Simulation summary

DFT-HSE06 predicts that NiAg5In4 [C2/m] has a cell volume per atom of 21 Å3/atom.
PET-MAD-S 1.6 (machine-learned potential) gives Cs2NbCl4I2 [I4/mmm] a minimum optical phonon frequency ω_min at the Γ point (imaginary modes negative) of 19.54 1/cm.
TASK gives Ge2SnS3Se3 [P3m1] a calculated E_g of 0.5 eV.
DFT-PBEsol predicts that Rh6Cu3AlIn2 [C2/m] has a bulk modulus B of 199 GPa.
TM gives CuVAl [I4mm] a density of states N(E) averaged over approximately E_F ± 0.2 eV of 0.535 states/eV per atom and an average electron speed at the Fermi level of 3.354 10⁵ m/s.
PET-OMat-S (machine-learned potential) predicts that Ni4BPb [P4/mmm] (remark: without LO-TO splitting) has a top zone-centre optical mode of 500 1/cm.
AM05 gives CsClF6 [R-3m] (remark: doubtful) a m_e* of 2.46 mₑ.
DFT-PBEsol predicts that Nb4Mo3Ru [Pmmm] ((001) plane strained biaxially by +2%) has a cell volume per atom of 16 Å3/atom.
DFT-r2SCAN gives BaLaO6I [P312] a hole effective mass (harmonic mean over directions) of 1.480 mₑ.
DFT-r2SCAN gives MgAg2SiTe4 [I-42m] a m_e* of 0.15 mₑ.
rVV10 gives HgVS2 [Pmc21] (↑↓↑↓ spin stacking of (100) planes) a cell volume per atom of 21 Å3/atom.
DFT-PBEsol gives VWS3Se [P3m1] (remark: doubtful: it includes the strain energy of another functional's geometry) a formation enthalpy of -0.9 eV/atom.
HLE17 predicts that HgZn3S2Se2 [Pmm2] has a hole effective mass (harmonic mean over directions) of 0.438 mₑ.
DFT-PBEsol predicts that Mn7CuO8 [P4/mmm] (remark: not the ground state) has an aggregate shear-wave velocity V_S of 2.273 km s⁻¹ and an elastic Debye temperature θ_D of 352.1 K.
DFT-PBEsol gives CuInSn [F-43m] (uniaxial [100] strain of +2%) a calculated E_g of 0.0 eV.
DFT-r2SCAN predicts that ScTi3N4 [P63/mmc] has a bulk modulus B of 271 GPa.
optB88-vdW gives CaLiSb2 [I4/mmm] (on the lattice of CaMgSb2) a density of states N(E) averaged over approximately E_F ± 0.2 eV of 0.672 states/eV per atom.
PET-OMAD-S (machine-learned potential) gives InGa4N5 [Cm] a cell volume per atom of 12 Å3/atom.
SevenNet-0 (machine-learned potential) gives Sr4PbSeI2 [P2/m] (remark: doubtful: it relaxed to a cell whose proportions differ from the given one's by over 8%) a minimum optical phonon frequency ω_min at the Γ point (imaginary modes negative) of 22.53 1/cm.
DFT-PBEsol gives Ir4Pt3 [Imm2] a calculated E_g of 0.0 eV.
DFT-r2SCAN gives CuGeSiP3 [Cm] ((100) plane strained biaxially by -1.5%) a unit-cell edge length a of 6.545 Å, a lattice parameter b of 11.04 Å, a cell parameter along the c axis of 6.363 Å, a volumetric mass density of 3.935 g cm⁻³, an average nearest-neighbor distance ⟨d_NN⟩ of 2.228 Å and a minimum first-shell distance around Ge of 2.257 Å.
DFT-PBEsol predicts that Ba2IrPtIn4 [Amm2] (+1% uniaxial strain along [010]) has an energy relative to the unstrained structure of 0.584 meV/atom and a σ_uniaxial (tensile > 0) of 0.652 GPa.
DFT-PBEsol predicts that InGa3Al3Sb7 [R3m] has a cell volume per atom of 30 Å3/atom.
TPSS gives CsCl-type MgO (at a pressure of 16 GPa) a hole effective mass (harmonic mean over directions) of 1.081 mₑ.
rVV10 predicts that IrSi4O10 [P4/ncc] has a hole effective mass (harmonic mean over directions) of 3.594 mₑ.
DFT-HSE06 gives NbAu5 [Cmmm] (+1% biaxial strain in the (001) plane) a cell volume per atom of 18 Å3/atom.
DFT-HSE06 predicts that NaHg2GaS4 [I-42m] has a cell volume per atom of 25 Å3/atom.
DFT-r2SCAN predicts that Y8P4TeSe3 [Imm2] (at a pressure of 0.5 GPa) has a unit-cell edge length a of 4.022 Å, a lattice parameter b of 27.54 Å, a cell parameter along the c axis of 6.964 Å, a volumetric mass density of 5.166 g cm⁻³, an average nearest-neighbor distance ⟨d_NN⟩ of 2.825 Å and a minimum first-shell distance around P of 2.753 Å.
BLYP gives Mo12As3P [Fm-3] a density of states N(E) averaged over approximately E_F ± 0.4 eV of 0.663 states/eV per atom.
DFT-HSE06 predicts that In2AlP2As [P3m1] (-0.8% biaxial strain in the (0001) plane) has a unit-cell edge length a of 4.079 Å, a cell parameter along the c axis of 20.32 Å, a volumetric mass density of 4.465 g cm⁻³, an average nearest-neighbor distance ⟨d_NN⟩ of 2.478 Å, a minimum first-shell distance around P of 2.357 Å and a first-shell P bond distance (max.) of 2.561 Å.
r2SCAN+rVV10 gives SbInSeTe2 [R3m] (remark: doubtful) a m_e* of 0.22 mₑ.
r2SCAN+D3(BJ) predicts that TiMo2TaS8 [P-6m2] (uniaxial [1-100] strain of +0.8%) has an average transverse strain of -0.168 %.